DFT results

According to LAK, a neutral H interstitial in W3MoS3Te5 (space group P1) (24-atom cell, from the pure elements) (remark: doubtful: it includes the strain energy of another functional's geometry) has a defect formation enthalpy ΔHf of 0.99 eV.
At the PBEsol level, the point defect In_Ti[0] in tetragonal Ti4AgIn3 (space group I4/mmm) (32-atom cell, from the pure elements) shows a defect formation enthalpy ΔHf of 0.55 eV.
At the r2SCAN level, the point defect V_S[0] (site 3 of 4) in rhombohedral Cd7S4Se3 (space group R3m) (42-atom cell, from the pure elements) shows a defect formation enthalpy ΔHf of 3.06 eV.
According to PBEsol, the point defect V_F[0] in trigonal AuAgF6 (space group P312) (24-atom cell, from the pure elements) has a defect formation enthalpy ΔHf of 1.65 eV.
At the r2SCAN+SOC level, the point defect V_I[0] (site 1 of 2) in tetragonal Cs2NbClI5 (space group I4mm) (36-atom cell, from the pure elements) (remark: doubtful: it includes the strain energy of another functional's geometry) shows a defect formation enthalpy ΔHf of 1.79 eV.
At the r2SCAN+SOC level, a neutral Al vacancy in LaZnAl (space group C2/m) (24-atom cell, from the pure elements) (remark: doubtful: it includes the strain energy of another functional's geometry) shows a defect formation enthalpy ΔHf of 1.86 eV.
At the r2SCAN level, the point defect V_O[0] in rhombohedral Hg2NiTeO6 (space group R-3) (40-atom cell, from the pure elements) (remark: not the ground state) shows a defect formation enthalpy ΔHf of 2.47 eV.
According to PBEsol, the point defect V_P[0] (site 2 of 2) in monoclinic ordered NbAs0.5P0.5 (space group Cm) (24-atom cell, from the pure elements) has a defect formation enthalpy ΔHf of 4.78 eV.
At the LDA level, the point defect La_i[0] in trigonal LaAg3Sb2 (space group P-3m1) (36-atom cell, from the pure elements) (remark: doubtful: it includes the strain energy of another functional's geometry) shows a defect formation enthalpy ΔHf of 2.03 eV.
At the PET-OMAD-S (machine-learned potential) level, the point defect Nb_Ta[0] (site 2 of 2) in triclinic ordered Ta0.375Nb0.625P (space group P1) (32-atom cell, from the pure elements) shows a defect formation enthalpy ΔHf of -0.13 eV.
According to SCAN, a neutral Au vacancy in LaAuN (space group P4/nmm) (24-atom cell, from the pure elements) (remark: doubtful: it includes the strain energy of another functional's geometry) has a defect formation enthalpy ΔHf of 0.66 eV.
At the r2SCAN level, the point defect C_i[0] in cubic Li3BaNb4O12 (space group Im-3) (40-atom cell, from the pure elements) shows a defect formation enthalpy ΔHf of 4.53 eV.
At the PBEsol level, the point defect Sc_i[0] in hexagonal Sc6Sb2P (space group P-62m) (27-atom cell, from the pure elements) shows a defect formation enthalpy ΔHf of 3.19 eV.
According to HSE06, the point defect V_Ag[0] (next to 2 Ag, 4 Cu, 2 Ni and 4 Sn) in monoclinic Ag2Cu3NiSn2 (space group Pm) (32-atom cell, from the pure elements) (remark: doubtful: it includes the strain energy of another functional's geometry) has a defect formation enthalpy ΔHf of 0.32 eV.
According to SCAN+rVV10, the point defect V_Se[0] (site 2 of 3) in trigonal Cd2Hg2SSe3 (space group P3m1) (32-atom cell, from the pure elements) (remark: doubtful: it includes the strain energy of another functional's geometry) has a defect formation enthalpy ΔHf of 1.88 eV.
At the HSE06 level, the point defect V_Au[0] in trigonal Ca2Au3Zn6 (space group P31m) (33-atom cell, from the pure elements) (remark: doubtful: it includes the strain energy of another functional's geometry) shows a defect formation enthalpy ΔHf of 1.34 eV.
At the PBEsol level, the point defect In_As[0] (site 5 of 5) in trigonal In6NAs5 (space group P3m1) (36-atom cell, from the pure elements) shows a defect formation enthalpy ΔHf of 1.94 eV.
According to rVV10, the point defect S_Mo[0] (site 1 of 2) in trigonal Ta2Mo2S3Se5 (space group P3m1) (36-atom cell, from the pure elements) has a defect formation enthalpy ΔHf of 4.70 eV.
According to BEEF-vdW, the point defect V_Y[0] in trigonal Y2ZrZn3 (space group P-3m1) (36-atom cell, from the pure elements) (remark: doubtful: it includes the strain energy of another functional's geometry) has a defect formation enthalpy ΔHf of 1.85 eV.
According to r2SCAN, a neutral C vacancy (site 4 of 4) in Si8C7Ge (space group Amm2) (32-atom cell, from the pure elements) has a defect formation enthalpy ΔHf of 2.70 eV.
According to r2SCAN, the point defect V_In[0] in tetragonal In4GaNAs4 (space group I-4) (30-atom cell, from the pure elements) has a defect formation enthalpy ΔHf of 4.25 eV.
According to PBEsol, the point defect N_C[0] (site 2 of 2) in triclinic Ti8C3N5 (space group P-1) (32-atom cell, from the pure elements) has a defect formation enthalpy ΔHf of -1.85 eV.
According to r2SCAN, a neutral Ti interstitial in Ti2Ge (space group P4/nmm) (24-atom cell, Ti-rich) has a defect formation enthalpy ΔHf of 3.29 eV.
According to vdW-DF3-opt1, the point defect V_In[0] (site 6 of 6) in monoclinic In6GaAs5Sb2 (space group Cm) (42-atom cell, from the pure elements) (remark: doubtful: it includes the strain energy of another functional's geometry) has a defect formation enthalpy ΔHf of 0.91 eV.